SnGeIn2O5 (space group P3m1) by HSE06+BSE => median optical transition energy E_med 3.858 eV
HfTaAl (space group P63/mmc) by BEEF-vdW => C33 330.7 GPa, C44 61.82 GPa, VRH Poisson's ratio 0.279, polycrystalline longitudinal sound velocity 4.617 km/s, transverse elastic wave velocity in the polycrystal 2.556 km/s, Debye temperature derived from elastic moduli 320.9 K
KClF6 (space group R-3m), +1.6% biaxial strain in the (11-20) plane, other dimensions held by SCAN (remark: doubtful) => effective mass of electrons 2.07 mₑ
MgMn2Pt9 (space group P4/mmm, no. 123) by DFT (PBEsol) (remark: without LO-TO splitting) => highest Γ-point phonon frequency 292 cm⁻¹
MgHg2ZnTe4 (space group P-4m2, no. 115), uniaxially strained by +1% along [001], zero transverse strain by CHGNet 0.3.0 (machine-learned potential) => E(ε) − E(0) 0.475 meV/atom, longitudinal stress in uniaxial tension (+) or compression (−) 0.418 GPa
Ag2HgSiSeTe3 (space group Cm, no. 8) by HSE06 hybrid DFT => average distance from the Se site to its first coordination shell 2.254 angstrom
VW2Si6 (space group Immm, no. 71), +0.8% axial strain in the [100] direction by r2SCAN meta-GGA => longest center-to-vertex distance in the V coordination polyhedron 2.569 angstrom, average Poisson strain -0.213 %
Ca2AuCu4As3 (space group P-4m2, no. 115) by PET-OMAD-S (machine-learned potential) => VRH shear modulus G 21.55 GPa, Young's modulus E in the Hill approximation 59.66 GPa, C11 119.9 GPa, C12 50.04 GPa, C13 76.20 GPa, C33 148.1 GPa
SnSTe (space group Cm, no. 8) by r2SCAN meta-GGA (remark: doubtful: it includes the strain energy of another functional's geometry) => formation energy per atom -0.15 eV per atom
Na2ScRuO6 (space group P4/mmm), P4/mmm order with 33% unlike pairs by vdW-DF => calculated band-gap energy 0.00 eV
In2TaNbO8 (space group P2, no. 3), +2.4% biaxial (010) strain at constant perpendicular cell length by HSE06@PBE => calculated band-gap energy 4.96 eV
InB3PBi3 (space group Pmm2, no. 25) by PET-OMAD-S (machine-learned potential) => formation energy per atom 0.54 eV per atom
Ga4NP2Sb (space group P3m1) by PET-OMat-S (machine-learned potential) => VRH shear modulus G 30.52 GPa, Young's modulus E in the Hill approximation 79.54 GPa, C11 97.81 GPa, C12 48.59 GPa, C13 44.00 GPa, C33 144.1 GPa
LaPtSbO6 (space group P-31m, no. 162) by SevenNet-0 (machine-learned potential) => VRH shear modulus G 36.20 GPa, Young's modulus E in the Hill approximation 97.60 GPa, maximum zone-centre vibrational frequency of the computational cell 635.5 cm⁻¹, relative energy vs. P312 ordering 22.18 meV/atom, VRH Poisson's ratio 0.348, polycrystalline longitudinal sound velocity 4.699 km/s
CH3N3O2Se (space group P-1, no. 2), fixed CH3N3O2S cell by HISS => effective mass of electrons 3.59 mₑ
MoAu3 (space group R-3m) by r2SCAN meta-GGA => incompressibility 179 GPa